Calculated properties

Compound  Space group  Method  Remark  Result
La3Ir2PtSn3  P-62m  r2SCAN meta-GGA  -  DOS at EF with SOC 0.41 per eV per atom
LaLi2KSb2  P-3m1, No. 164  r2SCAN+rVV10  -  energy above the convex hull 0.0 meV per atom; E_coh 3.31 eV per atom; density 4.20 g cm⁻³; heat of formation with spin-orbit effects included -0.982 eV per atom
Sc2MnFe2  Pmmn  r2SCAN meta-GGA  -  magnitude of CQ(Mn) 35.1 MHz; position of the highest-frequency peak in the manganese NQR spectrum 10.0 MHz; principal EFG component Vzz at the Fe site -5.68 ×10²¹ V/m²; ηQ(Fe) 0.56
Zr2MnTl2Se6  C2/m, No. 12  r2SCAN+rVV10  -  mean atomic volume 27 A^3/atom
C28H28CuN14  P-1, No. 2  r2SCAN+rVV10  -  energy above the convex hull 245 meV per atom; E_coh 4.92 eV per atom; density 1.57 g cm⁻³
Zr3Ti2Au3  P63/mcm  r2SCAN meta-GGA  -  average Bader volume of Zr 17.0 Å^3; average Bader volume of Ti 11.4 Å^3; average Bader volume of Au 26.7 Å^3
MnI3  C2/m  r2SCAN+U+rVV10  -  local magnetic moment on Mn 4.38 Bohr magnetons
SrMg4In15  P4/mmm  r2SCAN meta-GGA  -  width of the energy range where the principal components of Re ε differ in sign 0.00 eV; ⟨ε2^inter⟩ (800–2500 nm) 92
ZnRhRuV  F-43m, No. 216  r2SCAN meta-GGA  -  V 3d orbital occupancy per atom 3.8; occupied V 3d band center relative to the Fermi level -2.93 eV; Ru 4d orbital occupancy per atom 7.6; occupied Ru 4d band center relative to the Fermi level -2.89 eV; Rh 4d orbital occupancy per atom 8.4; occupied Rh 4d band center relative to the Fermi level -3.49 eV
ScY  P-3m1, No. 164  r2SCAN meta-GGA  -  magnetic moment per atom 0.7 μB per atom
In13Bi3  Amm2  r2SCAN meta-GGA  -  shortest In–In distance 3.18 Å; NN In–Bi separation 3.19 Å
KMoO6P  Fddd, No. 70  r2SCAN meta-GGA  -  me*[100] 2.1 m0; electron effective mass along [001] 12 m0; conduction-band effective mass along b 13 m0
Ni4GeSb  Cmcm, No. 63  r2SCAN meta-GGA  -  resistivity × MFP, worst axis 19.8 ×10⁻¹⁶ Ω m²
Cu2Mg4Ca3  C2/m, No. 12  r2SCAN meta-GGA  -  mean atomic volume 26 A^3/atom
Al4Ga2AuLa  P4/mmm, No. 123  r2SCAN meta-GGA  metallic, and in good metals electrons carry most of the heat  electronic part of the thermal conductivity at 300 K derived from the electrical resistivity via the W–F law 25 W/mK; ratio of bulk to shear moduli (K/G) 1.71; speed of sound (longitudinal) 5.09 km s⁻¹; shear wave velocity 2.92 km s⁻¹; average sound velocity 3.25 km s⁻¹; Debye temp. 360 K; κL,min 0.84 W/mK
Au2Rh2Y5  Cmce, No. 64  r2SCAN meta-GGA  -  mean atomic volume 24 A^3/atom